Simulation summary

With a collision-limit estimate on ωB97M-V//PBE0-D3(BJ) with Lindemann falloff, we obtain for the gas-phase reaction RhCl(CO)2 → RhCl(CO) + CO (remark: not checked against measurements; unsure, as CCSD(T) disagrees; spin-orbit coupling is treated only roughly; the products need a change of spin) a lg(k_upper / s⁻¹) at 300 °C, 100 Pa of N2 of -0.7. Calculations on the gas-phase reaction CH3C(CH3)NCCH → CH3C(CH2)NCCH + H with a collision-limit estimate on PBE0-D3(BJ) with Lindemann falloff (remark: not checked against measurements) yield a lg(k_upper / s⁻¹) at 300 °C, 100 Pa of N2 of -14.8. Calculations on the gas-phase reaction MoOF2 → MoF2 + O with a collision-limit estimate on ωB97M-V//PBE0-D3(BJ) with Lindemann falloff (remark: not checked against measurements) yield a lg(k_upper / s⁻¹) at 300 °C, 100 Pa of N2 of -44.5. Calculations on the gas-phase reaction Pt(PF3)4 → Pt(PF3)3 + PF3 with a collision-limit estimate on PBE0-D3(BJ) with Lindemann falloff (remark: not checked against measurements) yield a lg(k_upper / s⁻¹) at 300 °C, 100 Pa of N2 of 6.6.